{"formula": "amorphous InGaZnO4 of low density (5.53 g/cm³)", "case": "Ga atom (bonded to 4 O at 1.83 to 1.88 Å), defect-free, quenched sample 4", "xc": "r2SCAN meta-GGA", "remark": "such values missed their lab check; a learned potential made the glass", "quadrupole coupling C_Q of ⁷¹Ga [MHz]": 10.1, "field-gradient asymmetry η": 0.23}